PBEsol run on HfSiO4 (space group No. 141), Ag dopant on a Si site, 1 of 6 replaced finished: total spin moment per cell = 0.999 Bohr magnetons, largest atomic spin magnetic moment = 0.240 Bohr magnetons
r2SCAN+D3(BJ)-ATM run on ScCu4In3O8 (space group No. 10), neutral vacancy on the In sublattice (site 2 of 3), 32-atom supercell finished: total spin moment per cell = 3 Bohr magnetons, largest atomic spin magnetic moment = 0.273 Bohr magnetons
DD-PBE0 run on CsNaPb2Br6 (space group No. 146), neutral interstitial Na, 30-atom supercell (remark: doubtful) finished: total spin moment per cell = 0.500 Bohr magnetons, largest atomic spin magnetic moment = 0.069 Bohr magnetons
PBEsol run on wurtzite MgTe (space group P63mc), Cr substituting for Mg, 1 in 18 finished: total spin moment per cell = 4 Bohr magnetons, largest atomic spin magnetic moment = 3.643 Bohr magnetons
r2SCAN run on BaCN2 (space group No. 167), B dopant on a C site, 1 of 12 replaced finished: total spin moment per cell = 1 Bohr magnetons, largest atomic spin magnetic moment = 0.264 Bohr magnetons
PBEsol run on anti-ReO3 Cu3N, Cr dopant on a Cu site, 1 of 24 replaced (remark: doubtful: the moment doesn't fit the electron count, so bands are partly filled on this k-mesh) finished: total spin moment per cell = 3.936 Bohr magnetons, largest atomic spin magnetic moment = 2.665 Bohr magnetons
PBEsol run on WZ InAs, Si dopant on an As site, dopant: Si, 6.25% (remark: doubtful) finished: total spin moment per cell = 0.208 Bohr magnetons, largest atomic spin magnetic moment = 0.027 Bohr magnetons
LDA run on Cs3KCl4 (space group No. 65), neutral vacancy on the Cs sublattice (site 2 of 2), 32-atom supercell finished: total spin moment per cell = 0.951 Bohr magnetons, largest atomic spin magnetic moment = 0.119 Bohr magnetons
LDA run on SbSBr (space group No. 12), neutral Sb-on-S antisite defect, 36-atom supercell finished: total spin moment per cell = 0.989 Bohr magnetons, largest atomic spin magnetic moment = 0.327 Bohr magnetons
mBEEF run on In4P3Sb (space group R3m), neutral P vacancy (site 3 of 3), 32-atom cell (remark: doubtful) finished: total spin moment per cell = 0.482 Bohr magnetons, largest atomic spin magnetic moment = 0.057 Bohr magnetons
SOGGA run on In2GaAlN4 (space group P-42m), neutral Ga vacancy, 32-atom cell finished: total spin moment per cell = 3.001 Bohr magnetons, largest atomic spin magnetic moment = 0.393 Bohr magnetons
PBEsol0 run on Ga7N2P3As2 (space group P1), neutral Ga vacancy (site 6 of 7), 28-atom cell (remark: doubtful) finished: total spin moment per cell = 0.500 Bohr magnetons, largest atomic spin magnetic moment = 0.261 Bohr magnetons